Calculated properties

Q: What does r2SCAN+SOC give for p-type carriers in orthorhombic InZnYSe3 [Cmcm]?
A: The thermopower at 600 K for a doping level of 1e+18 cm⁻³ is 592 uV/K, the thermopower at 600 K for a doping level of 1e+19 cm⁻³ is 394 uV/K, the thermopower at 600 K for a doping level of 1e+20 cm⁻³ is 202 uV/K and the thermopower at 600 K for a doping level of 1e+21 cm⁻³ is 53 uV/K.

Q: What does r2SCAN+SOC give for holes in Ca4MgSe5 [R-3m]?
A: The thermopower at 600 K for a doping level of 1e+18 cm⁻³ is 575 uV/K, the thermopower at 600 K for a doping level of 1e+19 cm⁻³ is 378 uV/K, the thermopower at 600 K for a doping level of 1e+20 cm⁻³ is 191 uV/K and the thermopower at 600 K for a doping level of 1e+21 cm⁻³ is 70 uV/K.

Q: What does r2SCAN+SOC give for p-type carriers in triclinic TlC4O2F2 [P-1]?
A: The thermopower at 600 K for a doping level of 1e+18 cm⁻³ is 782 uV/K, the thermopower at 600 K for a doping level of 1e+19 cm⁻³ is 584 uV/K, the thermopower at 600 K for a doping level of 1e+20 cm⁻³ is 386 uV/K and the thermopower at 600 K for a doping level of 1e+21 cm⁻³ is 194 uV/K.

Q: What does HSE06+SOC give for p-type carriers in monoclinic InBiS3 [P2_1/m]?
A: The thermopower at 600 K for a doping level of 1e+18 cm⁻³ is 723 uV/K, the thermopower at 600 K for a doping level of 1e+19 cm⁻³ is 525 uV/K, the thermopower at 600 K for a doping level of 1e+20 cm⁻³ is 327 uV/K and the thermopower at 600 K for a doping level of 1e+21 cm⁻³ is 133 uV/K.

Q: What does r2SCAN+SOC give for electron carriers in orthorhombic CdLi2SiO4 [Pmn2_1]?
A: The thermopower at 600 K for a doping level of 1e+18 cm⁻³ is -476 uV/K, the thermopower at 600 K for a doping level of 1e+19 cm⁻³ is -282 uV/K and the thermopower at 600 K for a doping level of 1e+20 cm⁻³ is -112 uV/K.

Q: What does HSE06+SOC give for electron carriers in TlTi2C MAX phase?
A: The thermopower at 600 K for a doping level of 1e+18 cm⁻³ is 17 uV/K, the thermopower at 600 K for a doping level of 1e+19 cm⁻³ is 17 uV/K, the thermopower at 600 K for a doping level of 1e+20 cm⁻³ is 17 uV/K and the thermopower at 600 K for a doping level of 1e+21 cm⁻³ is 16 uV/K.

Task: estimate the r2SCAN+SOC result for electron carriers in andalusite (Al2SiO5).
Answer: thermopower at 600 K for a doping level of 1e+18 cm⁻³ -485 uV/K, thermopower at 600 K for a doping level of 1e+19 cm⁻³ -290 uV/K and thermopower at 600 K for a doping level of 1e+20 cm⁻³ -118 uV/K

Q: What does HSE06+SOC give for electron carriers in orthorhombic Y4O4S3 [Amm2]?
A: The thermopower at 600 K for a doping level of 1e+18 cm⁻³ is -597 uV/K, the thermopower at 600 K for a doping level of 1e+19 cm⁻³ is -400 uV/K, the thermopower at 600 K for a doping level of 1e+20 cm⁻³ is -214 uV/K and the thermopower at 600 K for a doping level of 1e+21 cm⁻³ is -68 uV/K.

Task: estimate the r2SCAN+SOC result for electron carriers in monoclinic CaBa2P2 [P2_1/c].
Answer: thermopower at 600 K for a doping level of 1e+18 cm⁻³ -638 uV/K, thermopower at 600 K for a doping level of 1e+19 cm⁻³ -440 uV/K, thermopower at 600 K for a doping level of 1e+20 cm⁻³ -244 uV/K and thermopower at 600 K for a doping level of 1e+21 cm⁻³ -76 uV/K

Q: What does r2SCAN+SOC give for electron carriers in tetragonal CdMgTe2 [P-4m2]?
A: The thermopower at 600 K for a doping level of 1e+18 cm⁻³ is -350 uV/K, the thermopower at 600 K for a doping level of 1e+19 cm⁻³ is -168 uV/K and the thermopower at 600 K for a doping level of 1e+20 cm⁻³ is -66 uV/K.

Task: estimate the r2SCAN+SOC result for holes in Tb(HCO2)3 [R3m].
Answer: thermopower at 600 K for a doping level of 1e+18 cm⁻³ 837 uV/K, thermopower at 600 K for a doping level of 1e+19 cm⁻³ 639 uV/K, thermopower at 600 K for a doping level of 1e+20 cm⁻³ 440 uV/K and thermopower at 600 K for a doping level of 1e+21 cm⁻³ 240 uV/K

Q: What does r2SCAN+SOC give for p-type carriers in monoclinic MgI2O6 [P2_1] (remark: The holes are so heavy that they may hop rather than move in bands, which the calculation assumes)?
A: The thermopower at 600 K for a doping level of 1e+18 cm⁻³ is 821 uV/K, the thermopower at 600 K for a doping level of 1e+19 cm⁻³ is 623 uV/K, the thermopower at 600 K for a doping level of 1e+20 cm⁻³ is 425 uV/K and the thermopower at 600 K for a doping level of 1e+21 cm⁻³ is 232 uV/K.